HCHO* dissociation to HCO* + H* on O/Mo(110) with 10.7 O atoms/nm², A = 1.12 nm² by RPBE//rev-vdW-DF2 (remark: the layer has a lower arrangement that the search missed; any barrier to entering the layer is left out) => energy of the activated complex relative to the reactant in the gas phase -0.23 eV